First-principles data

According to r2SCAN+rVV10, Y5Si3(10-10) on top of Ba2HfS4(110) has a smallest cross-interface atomic separation of 2.63 Å and an interface dipole barrier of -1.04 eV.
At the r2SCAN+rVV10 level, Ta2Ni(110) on top of Si2CN4(100) shows a smallest cross-interface atomic separation of 2.06 Å and an interface dipole barrier of -1.07 eV.
According to r2SCAN+rVV10, HfTe3(001) on top of cubic La2O3(110) has a smallest cross-interface atomic separation of 3.49 Å and an interface dipole barrier of 0.542 eV.
At the r2SCAN+rVV10 level, Ta2C(0001) on top of BaO(100) shows a smallest cross-interface atomic separation of 1.95 Å and an interface dipole barrier of 4.14 eV.
According to r2SCAN+rVV10, PrMg2(100) on top of hexagonal CdS(10-10) has a smallest cross-interface atomic separation of 2.60 Å and an interface dipole barrier of -1.36 eV.
According to r2SCAN+rVV10, RuSe2(100) on top of MgAl2O4(100) has a smallest cross-interface atomic separation of 2.12 Å.
According to r2SCAN+rVV10, TmIn3(100) on top of cubic GeTe(100) has a smallest cross-interface atomic separation of 2.82 Å and an interface dipole barrier of -0.520 eV.
At the r2SCAN+rVV10 level, Fm-3m Ag(100) on P4/nmm BiOF(001) shows a smallest cross-interface atomic separation of 2.42 Å and an interface dipole barrier of 0.462 eV.
According to r2SCAN+rVV10, NbAs(101) on top of BaBiO3(10-1) has a smallest cross-interface atomic separation of 1.81 Å and an interface dipole barrier of 0.0124 eV.
At the r2SCAN+rVV10 level, TiRu(110) on top of Bi2Sn2O7(110) shows a smallest cross-interface atomic separation of 1.85 Å and an interface dipole barrier of 0.238 eV.
At the r2SCAN+rVV10 level, Pmmn Cu3Al(001) on P4/mmm Ca3BN3(110) shows a smallest cross-interface atomic separation of 1.89 Å and an interface dipole barrier of 2.29 eV.
At the r2SCAN+rVV10 level, Al(111) on top of AlNbO4(110) shows a smallest cross-interface atomic separation of 1.83 Å and an interface dipole barrier of 0.156 eV.
According to r2SCAN+rVV10, Cmcm ZrGe2(010) on Fm-3m SnTe(110) has a smallest cross-interface atomic separation of 2.79 Å and an interface dipole barrier of -0.538 eV.
At the r2SCAN+rVV10 level, TiN(100) on top of AuBr(001) shows a smallest cross-interface atomic separation of 2.91 Å and an interface dipole barrier of -1.15 eV.
According to r2SCAN+rVV10, Sn(110) on top of MnPd(001), coincidence cell 2 has a smallest cross-interface atomic separation of 2.78 Å.
At the r2SCAN+rVV10 level, CrO2(101) on top of Ga2Te5(121) shows a smallest cross-interface atomic separation of 1.86 Å and an interface dipole barrier of 0.489 eV.